DFT results

compound & symmetry & system & theory & mean density of states in a window of roughly ±0.4 eV centred on E$_F$ [states/eV per atom] \\
\hline
trigonal VTa$_5$C$_6$ & #164 & +3% uniaxial deformation along [11$\bar{2}$0] & PBEsol & 0.378 \\